Relaxed structures from a DFT study of a free-standing (-111) film of 6 cation layers cut from monoclinic (P21/c) Hf0.5Zr0.5O2; Hf and Zr in alternate planes, bare, doped with 1 Ba for Hf and 1 O vacancy per 44 Å² cell

They can include metastable forms, forms that only their symmetry keeps from distorting, and reference structures, such as a clean host or a free molecule. Many lattices were held, and may come from another functional. Learned potentials proposed many of the starting structures, and made any amorphous part.

A film (1 Ba, 11 Hf, 47 O and 12 Zr atoms), relaxed in r2SCAN+rVV10:
71
Lattice="6.7262 0 0 3.2387 6.5365 0 0 0 32" pbc="T T F"
O 8.506 4.355 6.994
O 5.563 3.507 7.438
O 0.277 0.176 7.541
O 3.409 2.314 7.851
Zr 3.541 4.451 7.854
Hf 5.397 1.56 8.157
O 7.284 6.494 8.194
Zr 2.085 0.853 8.42
Hf 7.145 4.445 8.443
O 7.346 2.305 8.935
O 5.17 5.404 9.136
O 2.367 4.517 9.482
O 5.132 1.87 10.111
O 2.379 1.139 10.5
O 6.895 4.249 10.717
Zr 7.115 2.064 11.045
O 0.203 0.005 11.141
Hf 5.387 5.624 11.267
Zr 8.858 4.991 11.463
O 4.1 4.074 11.608
Hf 3.865 2.057 11.739
O 7.339 6.413 12.031
O 1.911 2.959 12.256
O 5.796 2.146 12.61
O 5.158 6.072 13.28
O 9.101 5.262 13.671
O 3.628 1.848 13.874
Zr 7.109 6.175 14.181
O 6.921 4.131 14.278
Hf 2.134 3.257 14.452
Zr 5.613 2.584 14.614
O 0.847 1.686 14.744
Hf 3.874 6.196 14.867
O 4.105 4.006 15.187
O 5.388 0.572 15.403
O 5.811 6.275 15.769
O 1.912 3.671 16.435
O 5.87 2.864 16.822
O 3.63 5.99 17.017
Zr 3.885 3.784 17.334
O 3.691 1.739 17.456
Hf 5.631 0.855 17.589
Zr 2.378 0.182 17.768
O 7.581 5.828 17.899
Hf 7.35 3.803 18.036
O 0.868 1.608 18.35
O 5.39 4.715 18.549
O 2.57 3.885 18.905
O 5.432 1.243 19.598
O 2.616 0.47 19.988
O 7.114 3.586 20.181
Zr 7.348 1.377 20.5
O 3.704 5.885 20.673
Hf 5.632 5 20.816
Zr 2.396 4.316 20.893
O 4.327 3.413 21.011
Hf 4.112 1.399 21.149
O 7.675 5.77 21.411
O 2.112 2.295 21.716
O 6.068 1.591 22.164
O 5.563 5.291 22.788
O 2.513 4.462 23.095
O 3.785 1.1 23.187
Zr 7.5 5.486 23.527
Hf 2.362 2.507 23.816
Zr 5.738 1.886 24.158
O 7.04 3.688 24.388
O 1.028 1.293 24.596
O 5.358 0.017 24.911
O 4.027 2.856 24.944
Ba 4.202 5.386 25.006

A film (1 Ba, 11 Hf, 47 O and 12 Zr atoms), relaxed in r2SCAN+rVV10:
71
Lattice="6.7262 0 0 3.2387 6.5365 0 0 0 31.9" pbc="T T F"
O 8.523 4.196 7.004
O 5.58 3.346 7.447
O 0.295 0.01 7.547
O 3.427 2.146 7.843
Zr 3.558 4.286 7.865
Hf 5.415 1.397 8.161
O 7.306 6.331 8.214
Zr 2.103 0.69 8.426
Hf 7.162 4.28 8.453
O 7.362 2.141 8.938
O 5.187 5.241 9.146
O 2.388 4.338 9.493
O 5.148 1.722 10.114
O 2.395 0.983 10.504
O 6.91 4.088 10.722
Zr 7.132 1.904 11.048
O 3.457 6.38 11.124
Hf 5.403 5.465 11.278
Zr 8.87 4.841 11.468
O 4.122 3.919 11.643
Hf 3.884 1.894 11.742
O 7.348 6.255 12.031
O 1.93 2.803 12.255
O 5.818 1.958 12.62
O 5.166 5.968 13.286
O 9.111 5.134 13.665
O 3.643 1.69 13.877
O 6.922 3.977 14.208
Zr 7.119 6.027 14.2
Hf 2.151 3.115 14.422
Zr 5.622 2.446 14.613
O 0.873 1.555 14.806
Hf 3.883 6.052 14.87
O 4.113 3.864 15.151
O 5.408 0.434 15.413
O 5.829 6.062 15.802
O 1.899 3.664 16.363
O 5.862 2.786 16.845
O 3.616 5.872 17.028
O 3.733 1.575 17.349
Zr 3.881 3.68 17.327
Hf 5.634 0.749 17.6
Zr 2.362 0.108 17.787
Hf 7.386 3.678 17.978
O 7.616 5.708 18.053
O 0.822 1.502 18.329
O 5.287 4.708 18.653
O 2.574 3.442 18.77
O 5.524 1.03 19.707
O 2.598 0.508 19.943
O 7.088 3.57 20.128
Zr 0.793 1.598 20.584
Ba 9.183 4.968 20.633
Zr 5.776 5.024 20.887
Hf 4.148 1.61 21.148
O 4.456 3.563 21.094
O 7.326 6.15 21.79
O 2.211 2.325 21.874
O 4.309 6.216 21.92
O 6.158 1.827 22.078
O 6.013 4.507 23.14
O 4.086 1.538 23.318
O 8.97 4.622 23.329
Zr 7.433 6.044 23.794
Zr 5.828 2.556 23.943
Hf 2.492 2.704 23.894
Hf 4.104 5.62 23.871
O 6.043 0.329 24.494
O 2.384 0.196 24.597
O 4.149 3.66 24.743
O 7.538 2.761 24.896

A film (1 Ba, 11 Hf, 47 O and 12 Zr atoms), relaxed in r2SCAN+rVV10:
71
Lattice="6.7262 0 0 3.2387 6.5365 0 0 0 32.4" pbc="T T F"
O 8.584 4.262 7.002
O 5.642 3.411 7.444
O 0.357 0.075 7.549
O 3.489 2.21 7.839
Zr 3.62 4.35 7.862
Hf 5.478 1.462 8.16
O 7.368 6.396 8.218
Zr 2.164 0.756 8.426
Hf 7.224 4.345 8.452
O 7.424 2.206 8.938
O 5.248 5.305 9.143
O 2.449 4.402 9.492
O 5.209 1.787 10.112
O 2.454 1.049 10.505
O 6.972 4.152 10.724
Zr 7.192 1.971 11.049
O 3.517 6.445 11.127
Hf 5.464 5.53 11.274
Zr 8.934 4.903 11.468
O 4.181 3.982 11.634
Hf 3.944 1.961 11.741
O 7.412 6.32 12.028
O 1.99 2.868 12.266
O 5.877 2.027 12.614
O 5.229 6.008 13.283
O 9.171 5.189 13.673
O 3.704 1.755 13.876
O 6.992 4.036 14.245
Zr 7.178 6.088 14.188
Hf 2.209 3.172 14.438
Zr 5.682 2.501 14.616
O 0.933 1.607 14.78
Hf 3.947 6.111 14.877
O 4.166 3.925 15.165
O 5.454 0.483 15.427
O 5.894 6.138 15.782
O 1.974 3.679 16.428
O 5.938 2.776 16.78
O 3.68 5.938 17.021
O 3.715 1.643 17.33
Zr 3.949 3.699 17.328
Hf 5.659 0.802 17.593
Zr 2.41 0.112 17.777
Hf 7.41 3.75 17.974
O 7.684 5.794 18.091
O 0.855 1.556 18.326
O 5.499 4.637 18.362
O 2.8 3.797 19.007
O 5.284 1.611 19.595
O 2.544 0.478 19.946
O 7.294 3.5 20.058
Zr 7.413 1.42 20.434
O 3.255 6.09 20.426
Ba 5.258 4.448 20.93
Zr 8.886 4.493 20.89
Hf 4.066 1.089 21.127
O 2.429 2.424 21.628
O 7.501 5.735 21.652
O 6.019 1.873 22.05
O 2.876 4.624 22.902
O 5.32 5.914 22.903
O 3.934 1.275 23.312
Hf 2.51 2.727 23.715
O 7.277 3.672 23.84
Zr 7.166 5.722 23.955
Zr 5.878 2.047 24.053
O 1.116 1.342 24.432
Hf 4.133 5.688 24.392
O 4.231 3.42 24.688
O 5.701 0.035 24.753
O 5.873 5.675 25.398

A film (1 Ba, 11 Hf, 47 O and 12 Zr atoms), relaxed in r2SCAN+rVV10:
71
Lattice="6.7262 0 0 3.2387 6.5365 0 0 0 32.4" pbc="T T F"
O 8.566 4.284 7.004
O 5.625 3.431 7.446
O 0.339 0.095 7.55
O 3.471 2.228 7.833
Zr 3.603 4.371 7.863
Hf 5.46 1.482 8.161
O 7.353 6.416 8.226
Zr 2.148 0.776 8.426
Hf 7.207 4.365 8.454
O 7.408 2.226 8.937
O 5.232 5.325 9.144
O 2.434 4.417 9.494
O 5.193 1.811 10.112
O 2.439 1.071 10.505
O 6.956 4.173 10.725
Zr 7.178 1.991 11.048
O 3.501 6.465 11.124
Hf 5.448 5.552 11.274
Zr 8.918 4.924 11.469
O 4.166 4.004 11.638
Hf 3.929 1.983 11.741
O 7.396 6.342 12.027
O 1.974 2.889 12.266
O 5.863 2.046 12.614
O 5.214 6.035 13.283
O 9.156 5.214 13.673
O 3.689 1.78 13.876
O 6.977 4.061 14.242
Zr 7.163 6.113 14.189
Hf 2.195 3.197 14.437
Zr 5.668 2.525 14.614
O 0.919 1.632 14.781
Hf 3.932 6.136 14.877
O 4.153 3.95 15.163
O 5.441 0.508 15.427
O 5.88 6.163 15.782
O 1.962 3.707 16.426
O 5.926 2.803 16.779
O 3.668 5.966 17.021
O 3.704 1.67 17.328
Zr 3.939 3.727 17.325
Hf 5.648 0.829 17.594
Zr 2.398 0.14 17.777
Hf 7.399 3.777 17.973
O 7.673 5.822 18.092
O 0.845 1.585 18.325
O 5.488 4.664 18.36
O 2.79 3.825 19.004
O 5.274 1.643 19.594
O 2.536 0.508 19.945
O 7.285 3.529 20.057
Zr 7.406 1.45 20.434
O 3.247 6.12 20.418
Ba 5.25 4.479 20.929
Zr 8.879 4.524 20.885
Hf 4.058 1.119 21.126
O 2.421 2.454 21.626
O 7.495 5.766 21.651
O 6.014 1.903 22.049
O 2.874 4.652 22.896
O 5.314 5.945 22.901
O 3.929 1.307 23.312
Hf 2.505 2.758 23.714
O 7.273 3.704 23.844
Zr 7.16 5.755 23.955
Zr 5.875 2.077 24.051
O 1.11 1.372 24.427
Hf 4.127 5.716 24.39
O 5.696 0.065 24.749
O 4.225 3.452 24.689
O 5.866 5.708 25.396

A film (1 Ba, 11 Hf, 47 O and 12 Zr atoms), relaxed in r2SCAN+rVV10:
71
Lattice="6.7262 0 0 3.2387 6.5365 0 0 0 32" pbc="T T F"
O 8.507 4.111 7.022
O 5.562 3.264 7.462
O 3.518 6.462 7.56
O 3.41 2.063 7.858
Zr 3.541 4.202 7.882
Hf 5.398 1.314 8.171
O 7.288 6.247 8.222
Zr 2.085 0.606 8.44
Hf 7.144 4.198 8.469
O 7.345 2.057 8.949
O 5.171 5.159 9.165
O 2.37 4.256 9.512
O 5.13 1.637 10.123
O 2.375 0.902 10.519
O 6.891 4.004 10.738
Zr 7.115 1.823 11.057
O 3.442 6.296 11.141
Hf 5.385 5.382 11.299
Zr 8.851 4.764 11.485
O 4.106 3.835 11.666
Hf 3.865 1.808 11.752
O 7.326 6.173 12.046
O 1.91 2.724 12.271
O 5.799 1.857 12.62
O 5.153 5.882 13.314
O 9.085 5.062 13.683
O 3.622 1.606 13.889
O 6.894 3.891 14.212
Zr 7.09 5.942 14.23
Hf 2.122 3.038 14.424
Zr 5.597 2.349 14.61
O 0.854 1.473 14.801
Hf 3.861 5.978 14.892
O 4.088 3.787 15.141
O 5.373 0.336 15.456
O 5.833 5.992 15.86
O 1.867 3.652 16.37
O 5.825 2.638 16.76
O 3.603 5.805 17.007
O 3.652 1.472 17.346
Zr 3.903 3.583 17.282
Hf 5.608 0.649 17.64
Zr 2.28 0.038 17.853
Hf 7.303 3.582 17.918
O 0.788 1.508 18.235
O 5.429 4.539 18.372
O 7.657 5.671 18.434
O 2.654 3.617 18.827
O 5.259 1.598 19.556
O 3.403 6.05 19.762
O 7.255 3.424 20.049
O 2.46 0.811 20.086
Zr 8.737 4.797 20.359
Zr 7.19 1.378 20.512
Hf 3.982 1.57 21.121
Ba 5.391 4.829 21.114
O 3.014 3.462 21.598
O 7.764 6.205 21.642
O 5.88 2.244 21.926
O 0.907 0.228 22.399
O 3.729 1.592 23.225
O 7.475 4.158 23.158
Hf 2.626 3.334 23.67
Zr 6.094 2.738 23.83
O 4.634 4.121 23.872
Zr 7.638 6.212 23.894
Hf 4.174 6.43 24.318
O 1.332 2.041 24.538
O 5.83 0.955 24.735
O 2.551 5.113 24.674
O 6.053 6.121 24.978

A film (1 Ba, 11 Hf, 47 O and 12 Zr atoms), relaxed in r2SCAN+rVV10:
71
Lattice="6.7262 0 0 3.2387 6.5365 0 0 0 32.3" pbc="T T F"
O 8.492 4.257 7.015
O 5.541 3.416 7.417
O 0.273 0.04 7.528
O 3.389 2.193 7.794
Zr 3.523 4.332 7.881
Hf 5.386 1.449 8.085
O 7.268 6.38 8.181
Zr 2.077 0.731 8.403
Hf 7.121 4.332 8.448
O 7.334 2.192 8.879
O 5.151 5.285 9.16
O 2.341 4.381 9.523
O 5.11 1.782 10.015
O 2.359 1.031 10.489
O 6.863 4.146 10.741
Zr 7.113 1.956 11.006
O 3.442 6.398 11.193
Hf 5.363 5.529 11.306
Zr 8.807 4.884 11.504
Hf 3.908 1.951 11.664
O 4.059 3.971 11.686
O 7.282 6.337 12.05
O 1.838 2.861 12.329
O 5.802 1.901 12.442
O 5.22 5.724 13.402
O 3.721 1.822 13.816
O 8.779 5.097 13.785
Zr 7.149 6.425 14.285
Zr 2.323 3.1 14.539
Ba 5.962 3.133 14.532
O 1.225 1.472 14.898
Hf 3.832 6.125 14.969
O 3.914 4.056 15.378
O 5.467 0.535 15.475
O 5.906 5.922 15.834
O 8.377 3.727 16.4
O 5.736 2.912 17.092
O 3.635 6.011 17.09
O 3.574 1.738 17.305
Zr 3.819 3.806 17.475
Hf 5.583 0.896 17.618
Zr 2.338 0.217 17.817
Hf 7.276 3.853 18.109
O 7.54 5.886 18.057
O 0.81 1.629 18.387
O 5.313 4.782 18.665
O 2.495 3.835 18.985
O 5.332 1.341 19.636
O 2.547 0.539 20.011
O 7.044 3.625 20.258
Zr 7.288 1.43 20.517
O 3.587 5.932 20.616
Hf 5.547 5.042 20.808
Zr 2.279 4.412 21.015
O 4.254 3.475 21.124
Hf 4.056 1.427 21.227
O 7.477 5.797 21.554
O 2.074 2.339 21.782
O 6.005 1.586 22.158
O 5.265 5.493 22.782
O 2.509 4.619 23.128
O 3.802 1.197 23.346
Hf 2.342 2.625 23.827
Zr 7.212 5.58 23.872
Zr 5.761 1.921 24.13
O 7.136 3.504 24.086
O 1.044 1.136 24.384
Hf 4.086 5.554 24.381
O 4.097 3.346 24.738
O 8.853 6.499 24.852
O 5.853 5.626 25.285

A film (1 Ba, 11 Hf, 47 O and 12 Zr atoms), relaxed in r2SCAN+rVV10:
71
Lattice="6.7262 0 0 3.2387 6.5365 0 0 0 32.2" pbc="T T F"
O 8.49 4.244 6.977
O 5.55 3.383 7.423
O 0.259 0.055 7.529
O 3.396 2.18 7.797
Zr 3.529 4.323 7.834
Hf 5.385 1.437 8.155
O 7.284 6.373 8.236
Zr 2.068 0.744 8.402
Hf 7.134 4.315 8.428
O 7.325 2.181 8.925
O 5.155 5.282 9.102
O 2.366 4.346 9.468
O 5.108 1.804 10.106
O 2.358 1.039 10.476
O 6.881 4.123 10.698
Zr 7.092 1.943 11.049
O 3.409 6.419 11.048
Hf 5.377 5.511 11.209
Zr 8.843 4.877 11.435
O 4.098 3.971 11.637
Hf 3.841 1.947 11.731
O 7.331 6.305 11.964
O 1.894 2.844 12.253
O 5.777 1.977 12.639
O 5.129 6.106 13.164
O 9.083 5.186 13.65
O 3.594 1.77 13.888
Zr 7.113 6.094 14.135
O 6.912 4.003 14.224
Hf 2.11 3.188 14.459
Zr 5.558 2.513 14.637
Hf 3.918 6.119 14.768
O 0.816 1.618 14.87
O 4.049 3.962 15.17
O 5.297 0.514 15.463
O 5.82 5.975 15.589
O 1.957 3.456 16.504
O 5.538 2.757 16.915
O 3.727 6.03 16.934
Zr 3.934 4.102 17.416
Ba 2.734 0.811 17.592
Zr 5.836 0.773 17.661
Hf 7.339 3.821 18.097
O 7.957 5.713 18.064
O 7.435 1.749 18.473
O 5.485 4.755 18.592
O 2.686 3.603 18.937
O 5.229 1.4 19.561
O 2.524 0.618 20.169
O 7.149 3.695 20.215
O 3.588 5.971 20.402
Zr 7.325 1.485 20.56
Hf 5.606 5.126 20.73
Zr 2.344 4.475 20.968
Hf 4.063 1.517 21.222
O 4.321 3.567 21.157
O 7.528 5.856 21.521
O 2.094 2.45 21.793
O 6.041 1.607 22.143
O 5.274 5.637 22.709
O 2.551 4.719 23.078
O 3.83 1.298 23.337
Hf 2.369 2.733 23.818
Zr 7.248 5.678 23.805
O 7.155 3.602 24.02
Zr 5.786 2.017 24.118
Hf 4.126 5.662 24.328
O 1.071 1.25 24.397
O 4.131 3.453 24.712
O 5.645 0.052 24.81
O 5.893 5.717 25.223

A film (1 Ba, 11 Hf, 47 O and 12 Zr atoms), relaxed in r2SCAN+rVV10:
71
Lattice="6.7262 0 0 3.2387 6.5365 0 0 0 32.3" pbc="T T F"
O 8.524 4.238 7.014
O 0.301 0.037 7.538
O 5.588 3.389 7.451
O 3.441 2.161 7.785
Zr 3.559 4.313 7.871
Hf 5.429 1.432 8.145
O 7.326 6.363 8.253
Zr 2.114 0.724 8.401
Hf 7.171 4.31 8.469
O 7.37 2.171 8.914
O 5.182 5.272 9.157
O 2.419 4.321 9.513
O 5.147 1.819 10.099
O 2.41 1.004 10.457
O 6.901 4.147 10.713
Zr 7.151 1.933 11.03
O 3.422 6.404 11.052
Hf 5.375 5.526 11.254
Zr 8.848 4.863 11.497
Hf 3.89 1.964 11.689
O 4.161 3.997 11.79
O 7.276 6.301 12.023
O 1.976 2.832 12.084
O 5.953 2.039 12.681
O 4.999 6.335 13.287
O 8.97 5.244 13.665
O 3.77 1.698 13.772
Zr 7.091 6.142 14.139
O 6.5 4.247 14.18
Zr 5.361 2.669 14.594
Ba 1.745 2.627 14.657
Hf 3.779 5.887 14.841
O 3.998 3.969 15.305
O 5.73 0.723 15.355
O 5.699 6.535 15.719
O 8.617 3.964 16.663
O 5.911 2.943 16.818
O 3.64 6.015 17.095
O 3.692 1.795 17.339
Zr 3.793 3.85 17.491
Hf 5.649 0.935 17.61
Zr 2.366 0.251 17.787
O 7.546 5.951 17.981
Hf 7.323 3.883 18.126
O 0.861 1.684 18.357
O 5.376 4.795 18.629
O 2.552 3.83 19.085
O 5.4 1.415 19.607
O 2.6 0.596 20.016
O 7.085 3.678 20.285
Zr 7.36 1.488 20.523
O 3.644 5.986 20.596
Hf 5.601 5.1 20.81
Zr 2.335 4.471 21.041
Hf 4.116 1.489 21.217
O 4.328 3.533 21.168
O 7.537 5.862 21.55
O 2.136 2.394 21.795
O 6.073 1.613 22.149
O 5.324 5.575 22.781
O 2.572 4.683 23.153
O 3.868 1.261 23.34
Hf 2.409 2.683 23.836
Zr 7.278 5.646 23.871
Zr 5.823 1.985 24.122
O 7.193 3.566 24.059
O 1.11 1.203 24.404
Hf 4.152 5.621 24.386
O 4.169 3.403 24.74
O 5.677 0.032 24.855
O 5.922 5.683 25.286
